DFT results

With GGA-PBEsol, we obtain for orthorhombic TaMnB2 [Amm2, No. 38] (on the lattice of VMnB2) an electronic density of states near the Fermi level (within about 0.2 eV) of 0.517 states/eV per atom, a Fermi-surface average of v_F of 3.679 10⁵ m/s, a DOS spin polarization near E_F of 16.37 % and a maximum site-projected spin moment of 1.054 Bohr magnetons.
Calculations on Rh2ZnGe3 [Fmm2] with LAK yield an electronic density of states near the Fermi level (within about 0.2 eV) of 0.421 states/eV per atom.
Calculations on trigonal TaVCrC [P-3m1, No. 164] (at 12 GPa) with DFT-LDA yield an electronic density of states near the Fermi level (within about 0.2 eV) of 0.673 states/eV per atom.
With GGA-PBE, we obtain for trigonal CoRu2Si6 [P-3m1, No. 164] an electronic density of states near the Fermi level (within about 0.2 eV) of 0.428 states/eV per atom.
With r²SCAN, we obtain for tetragonal RhPtAl2 [P4/mmm, No. 123] (-0.75% biaxial strain in the (001) plane) an electronic density of states near the Fermi level (within about 0.2 eV) of 0.403 states/eV per atom, a Fermi-surface average of v_F of 5.851 10⁵ m/s, a strain-induced change in total energy of 1.776 meV atom⁻¹ and a mean in-plane stress σ_∥ (positive = tensile) of -2.898 GPa.
Calculations on orthorhombic NbWO4 [Cmmm, No. 65] (-2.4% uniaxial strain along [100], other dimensions held) with GGA-PBE (remark: doubtful: the average over energy may be far from the value at the Fermi level itself, and can even change the other way) yield an electronic density of states near the Fermi level (within about 0.2 eV) of 0.480 states/eV per atom.
Calculations on rhombohedral CrFe3O6 [R3, No. 146] (on the lattice of TiFe3O6) with vdW-DF-cx yield an electronic density of states near the Fermi level (within about 0.2 eV) of 0.601 states/eV per atom, a DOS spin polarization near E_F of -7.12 % and a maximum site-projected spin moment of 3.681 Bohr magnetons.
With SCAN, we obtain for tetragonal MoWO5 [I4mm, No. 107] an electronic density of states near the Fermi level (within about 0.2 eV) of 0.381 states/eV per atom.
Calculations on TiPdPt2Si3Ge [Pm] (-1.5% uniaxial strain along [001]) with GGA-PBEsol yield an electronic density of states near the Fermi level (within about 0.2 eV) of 0.523 states/eV per atom, a strain-induced change in total energy of 1.491 meV atom⁻¹ and a σ (uniaxial, tension positive) of -2.000 GPa.
With DFT-LDA, we obtain for NiAs-type ScTe [P63/mmc] an electronic density of states near the Fermi level (within about 0.2 eV) of 0.791 states/eV per atom and a Fermi-surface average of v_F of 3.141 10⁵ m/s.
With DFT-LDA, we obtain for tetragonal TaNbSe5 [I4mm, No. 107] an electronic density of states near the Fermi level (within about 0.2 eV) of 0.528 states/eV per atom.
With DFT-LDA, we obtain for tetragonal SiSe2 [P4_2/mnm, No. 136] an electronic density of states near the Fermi level (within about 0.2 eV) of 0.235 states/eV per atom.
With GGA-PBE, we obtain for C15 CaRh2 an electronic density of states near the Fermi level (within about 0.2 eV) of 1.089 states/eV per atom.
Calculations on cubic NbAg [Pm-3m, No. 221] with GGA-PBEsol yield an electronic density of states near the Fermi level (within about 0.2 eV) of 0.875 states/eV per atom, a Fermi-surface average of v_F of 3.650 10⁵ m/s and an energy relative to the Pmma phase of 279.8 meV atom⁻¹.
Calculations on NiCoPt2 [Cmmm] (+2% biaxial strain in the (010) plane, other dimensions held) with GGA-PBEsol yield an electronic density of states near the Fermi level (within about 0.2 eV) of 1.307 states/eV per atom, a Fermi-surface average of v_F of 2.880 10⁵ m/s, a DOS spin polarization near E_F of -62.59 %, a maximum site-projected spin moment of 1.934 Bohr magnetons, a strain-induced change in total energy of 17.19 meV atom⁻¹ and a mean in-plane stress σ_∥ (positive = tensile) of 10.22 GPa.
With GGA-PBEsol, we obtain for ZrTiNb2N4 [C2/m] (+2% uniaxial strain along [100], other dimensions held) an electronic density of states near the Fermi level (within about 0.2 eV) of 0.367 states/eV per atom.